We ran DFT (PBEsol) on the (110) face of Y$_{4}$AgIn (space group P4/mmm) (5.0 Å thick layer) and found that its work function is 3.20 eV.

We ran hybrid DFT (HSE06) on the (0001) face of hexagonal YH$_{3}$O$_{3}$ (5.2 Å thick layer) and found that its distance between the film's outermost nuclei is 4.908 Å and its shortest distance between two atoms is 0.960 Å.

We ran DFT (PBEsol) on Ti-site vanadium (site 2 of 2) in D024 TiPt$_{3}$ (substituted fraction x = 1/8) and found that its substitution energy is 1.93 eV.

When a neutral Y-site vacancy in Ba$_{2}$YAuO$_{6}$ (space group Fm-3m) (40-atom cell, μ$_{i}$ = μ$_{i}$(pure element)) is calculated with mBEEF (remark: doubtful: it includes the strain energy of another functional's geometry), the formation energy is 12.77 eV.

We ran rVV10 on a 2D form of Hf$_{2}$SiAsTe$_{2}$ (space group P-4m2) (2-layer) (remark: doubtful) and found that its cleavage energy is 0.46 J/m2.

When the (100) face of MgSc$_{2}$Sn$_{2}$ (space group P4/mbm) (3.7 Å thick layer) is calculated with DFT (r2SCAN), the work function is 3.84 eV.

We ran rev-vdW-DF2 on the (10-10) face of Ti$_{3}$Ir$_{2}$Zn$_{3}$ (space group P-62m) (18.1 Å thick layer) and found that its density of states within about 0.2 eV of the Fermi level is 0.733 states/eV per atom.

We ran DFT-LDA on LaMnF$_{5}$ (space group C2/c) (remark: not the ground state) and found that its largest spin moment on one atom is 4.862 μB.

When RuNi$_{3}$Ge$_{2}$ (space group Pmc2$_{1}$) is calculated with DFT (r2SCAN), the volume is 12.3 Å³/atom.

When Rb$_{2}$MnF$_{5}$ (space group P4/mmm) is calculated with DFT (r2SCAN), the lattice constant a is 6.022 Å and the lattice constant c is 4.154 Å. Experimentally, it has a = 6.1, c = 4.14 Å (tetragonal).

When Se-site Te (5-fold site) in SrLuCuSe$_{3}$ (space group Cmcm) (substituted fraction x = 1/18) is calculated with DFT (r2SCAN), the substitution energy is 0.88 eV.

When Ta2Mo2S3Se5 (space group P3m1) is calculated with optB88-vdW, the density of states within about 0.4 eV of the Fermi level is 0.381 states/eV per atom.

We ran r²SCAN+SOC on a neutral Nb vacancy (site 1 of 2) in Ta5Nb3C8 (space group P4/mmm) (32-atom cell, from the pure elements) (remark: doubtful: it includes the strain energy of another functional's geometry) and found that its formation energy is 3.99 eV.

When the (100) face of Y$_{3}$IrO (space group Cmcm) (3.7 Å thick layer) is calculated with hybrid DFT (HSE06), the work function is 2.83 eV.

We ran HISS on the (11-20) face of InNiO$_{3}$ (space group R3c) (10.4 Å thick layer) and found that its magnetic moment is 0.20 μB/atom.

When Pt-site Ga (next to 6 Se) in Sn$_{2}$Pt$_{2}$S$_{3}$Se$_{5}$ (space group P3m1) (substituted fraction x = 1/6) is calculated with rVV10, the density of states within about 0.4 eV of the Fermi level is 0.240 states/eV per atom.

We ran DFT-LDA on a (110) thin film of ZrPd$_{2}$In (about 7 Å thick, with gallium in place of the outermost indium) and found that its work function is 4.19 eV.

When Mn-site Cr in Na$_{2}$MnSnSe$_{4}$ (space group I-4) (substituted fraction x = 1/4) is calculated with DFT (r2SCAN), the lattice constant a is 6.950 Å, the lattice constant c is 9.329 Å, the mean distance from the doped site to its 4 nearest neighbours is 2.501 Å and the change in volume per atom is -3.459 %.

When Li$_{2}$TlAsSeS$_{3}$ (space group Cm) is calculated with SCAN0, the energy of mixing from Li2TlAsS4 and Li2TlAsSe4 in the I-42m structure is 1.765 meV/atom.

When I substituting for Te (site 1 of 2) in Cd3Hg3S4Te2 (space group P3m1) (1 in 6) is calculated with DFT-LDA (remark: doubtful: it includes the strain energy of another functional's geometry), the substitution energy is -0.32 eV.

We ran DFT-LDA on Si-site Ga (next to 3 Ge and 1 Si) in Ge$_{3}$Si (space group C2) (substituted fraction x = 1/6) and found that its calculated widest gap near the Fermi level is 0.455 eV and its calculated gap between filled and empty levels is 0.000 eV.

We ran hybrid DFT (HSE06) on the (110) face of Hf$_{2}$NiAg$_{3}$ (space group P4mm) (4.8 Å thick layer) and found that its work function is 4.25 eV.

When the (010) face of Sn$_{3}$GeSi$_{2}$ (space group Cm) (hydrogen-terminated film, 8.5 Å thick) is calculated with rMS-RPBEl (remark: doubtful: it includes the strain energy of another functional's geometry), the surface energy relative to the bulk and H2 molecules is 0.241 J/m².

We ran DFT (PBEsol) on the (11-20) face of LiLuTe$_{2}$ (space group R-3m) (18.9 Å thick layer) and found that its ionization potential is 4.78 eV.

We ran hybrid DFT (HSE06) on Cs$_{4}$Sn$_{2}$BrCl$_{3}$I$_{4}$ (space group C2/m) and found that its energy of mixing from Cs2SnCl2I2 and Cs2SnBr2I2 in the I4/mmm structure is 0.808 meV/atom.

We ran AM05 on TiTa$_{2}$Fe$_{3}$ (space group P4/mmm) and found that its density of states within about 0.4 eV of the Fermi level is 0.848 states/eV per atom, its spin polarisation near the Fermi level is 50.52 % and its largest spin moment on one atom is 1.043 μB.

When ZrCu2Ga (space group P63/mmc) is calculated with hybrid DFT (HSE06) (remark: doubtful: it includes the strain energy of another functional's geometry), the formation energy is -0.36 eV/atom.

When the (11-20) face of CuSnSb (space group P3m1) (8.1 Å thick layer) is calculated with DFT (r2SCAN), the surface energy is 0.70 J/m2.

When the (0001) face of Pt$_{3}$Te$_{2}$ (space group R32) (10.6 Å thick layer) is calculated with hybrid DFT (HSE06), the work function is 5.25 eV.

We ran MS-PBEl on La substituting for Y (4-fold site) in Y3Si2 (space group P4/mbm) (1 in 18) and found that its density of states within about 0.4 eV of the Fermi level is 0.777 states/eV per atom.

We ran DFT (PBEsol) on Al-site Zn (site 3 of 5) in Mo$_{2}$PtAl$_{9}$ (space group R3) (substituted fraction x = 1/36) and found that its substitution energy is 0.49 eV.

When the (100) face of Hf$_{6}$MoAl (space group I4/mmm) (4.5 Å thick layer) is calculated with hybrid DFT (HSE06) (remark: doubtful: it includes the strain energy of another functional's geometry), the surface energy is 1.75 J/m2.